Simulation summary

La3ThAs4 (Pm-3m); phonons alone in r2SCAN, at 300 K; r2SCAN electron mean free path at 300 K: 11.8 nm
Li7B2 (P-6m2); phonons alone in r2SCAN, at 300 K; r2SCAN electron mean free path at 300 K: 10.1 nm